crystal, space group, method, formation energy from the elements [eV per atom]
TaV5C3, #12, DFT (r2SCAN), -0.48
SiAsS, C2/m, r2SCAN+rVV10, -0.38
Ra2GaSbS5, #62, r2SCAN+rVV10, -1.49
VAu2, #71, DFT (r2SCAN), -0.17
ScTaC, #164, DFT (r2SCAN), -0.64
Fe5Ge2, #166, DFT (r2SCAN), 0.01
HfGeO4, #88, DFT (r2SCAN), -2.84
CdZnTeSe, #160, r2SCAN+rVV10, -0.64
LaMn2Si2, #139, DFT (r2SCAN), -0.63
Hf3AsN, Cmcm, DFT (r2SCAN), -1.33
BaSrInSbO6, #216, DFT (r2SCAN), -2.39
BiMoO4, Pna21, DFT (r2SCAN), -1.78
elpasolite Rb2NaGaF6, -, DFT (r2SCAN), -3.09
Ba2CuIrO6, I4/m, DFT (r2SCAN), -1.79
La2Pd3P4, P-4m2, DFT (r2SCAN), -1.13
Sr3Ni2O5, Immm, DFT (r2SCAN), -2.24